Crystal, Space group, System, Theory, Pt–O nearest-neighbour bond length for charge -4 [Å], "Distance of the Pt atom from the lattice site, charge -4 [Å]"
ZrSiO4, I41/amd, Pt on Si's site, DFT-HSE06, 1.95, 0.90